{"compound": "Cu-Au-In compound Cu2Au5In", "space_group": "I4/mmm, no. 139", "system": "(001) surface plane", "method": "r²SCAN", "electron work function [eV]": 4.7}